Computed values

Calculations on P_O (site 1 of 11) in Magnéli phase Ti₆O₁₁ (P1̄) (1 out of 22) with r²SCAN yield a DOS within ~0.4 eV of EF of 0.387 states/eV per atom, a spin polarization ratio near the Fermi energy of 39.57 %, a total spin magnetic moment of the cell of 2.933 Bohr magnetons and a maximum local spin moment of 0.472 Bohr magnetons.
Calculations on Sn₆AuPt₂ (P3̄1m) with OFR2 (remark: doubtful: it includes the strain energy of another functional's geometry) yield a formation energy of -0.28 eV per atom.
Calculations on the (001) surface of iron tetraboride (FeB₄) (Pnnm) (4.5-Å-thick slab) with r²SCAN (remark: doubtful: a missing or small moment may come from starting with too little spin, or none) yield a DOS within ~0.2 eV of EF of 0.401 states/eV per atom.
Calculations on the (100) surface of InSc₂N₃ (P4/nmm) (6.4-Å-thick slab) with MS-B86bl yield an IP of 3.34 eV.
With r²SCAN, we obtain for the (100) surface of V2O3 (C2/m) (14.9 Å film) a DOS within ~0.2 eV of EF of 0.512 states/eV per atom.
Calculations on the (001) surface of ordered Zr₀.₂Ti₀.₈ (I4/m) (8.3-Å-thick slab) with HSE (remark: doubtful: it includes the strain energy of another functional's geometry) yield a γ_surf of 1.71 J/m2.
Calculations on the (110) surface of CuNi₃Fe₂ (P4/mmm) (5.3-Å-thick slab) with N12 (remark: doubtful: it includes the strain energy of another functional's geometry) yield a γ_surf of 2.38 J/m2.
With r²SCAN, we obtain for Zr_Ta[0] in RhTaZr₂ (P4/mmm) (32-atom simulation cell, with respect to the elemental phases) a formation energy of -0.01 eV.